Pt₂AgB [#164]; DFT (r2SCAN); θD from elastic constants: 213.4 K
LiCdSeCl [R3m]; DFT (r2SCAN); mass density: 3.730 g/cc; ⟨dNN⟩: 2.549 Å; lattice constant a: 4.245 Å; average nearest-neighbor distance at the 4-coordinate Cd site: 2.607 Å
Ta₂Ru₂IrCo₃ [#12]; DFT (r2SCAN); formation energy from the elements: -0.19 eV atom⁻¹
SrPbO₂ [#59]; DFT (r2SCAN); mass density: 6.273 g/cc; ⟨dNN⟩: 2.192 Å; lattice constant a: 3.742 Å; cell length b: 6.179 Å; c: 7.483 Å; average distance d_avg from Pb to the 2 nearest atoms: 2.081 Å
BeCd2SSe2 [P3m1]; DFT (PBEsol); calculated bandgap: 0.00 eV
KRbZnSe₂ [#46]; DFT (r2SCAN) (remark: doubtful); directionally averaged hole effective mass (harmonic mean): 1.626 m_e
Li₂YScSe₂S₂ [#10]; r2SCAN+D3(BJ)-ATM; average high-frequency dielectric constant: 6.216; isotropically averaged refractive index n(λ → ∞): 2.493
GaBP2 [R3m]; PET-OMAD-S+D3(BJ) (machine-learned potential); arithmetic mean of the Voigt and Reuss shear moduli: 65.87 GPa; VRH Young's modulus: 165.5 GPa; elastic constant C11: 195.9 GPa; elastic constant C12: 63.61 GPa; elastic constant C13: 60.68 GPa; elastic constant C33: 265.2 GPa
KHO [#4]; r2SCAN+D3(BJ); average high-frequency dielectric constant: 2.366; isotropically averaged refractive index n(λ → ∞): 1.538 [observed: KHO (P21/m): refractive index = 1.492 (at 589 nm, middle principal value)]
NiAs-type PtBi [P63/mmc]; WC; near-Fermi-level density of states (DOS, window half-width ≈ 0.4 eV): 0.488 states/eV per atom
Ga₂Al₃As₃Sb₂ [#44], ε_biax = +3% in the (001) plane; hybrid DFT (HSE06); atomic volume: 26.1 Å³ per atom
IrCu₈ [#139]; PET-MAD-S 1.6 (machine-learned potential); elastic constant C44: 92.48 GPa; Hill-averaged Poisson ratio: 0.335; polycrystalline longitudinal sound velocity: 4.619 km/s; transverse elastic wave velocity in the polycrystal: 2.301 km/s; θD from elastic constants: 337.2 K